gaseous [(CuH)2]⁻, doublet, anion of: copper monohydride dimer | ωB97X-D3(BJ) | lowest Hirshfeld spin population on a single H atom: 0.00 | maximum Hirshfeld net spin (α − β) at any one hydrogen centre: 0.05
gaseous Nb(O)H3⁺, doublet, rearranged, cation of: trihydridooxoniobium | ωB97X-D3(BJ) | lowest Hirshfeld spin population on a single H atom: 0.02 | maximum Hirshfeld net spin (α − β) at any one hydrogen centre: 0.04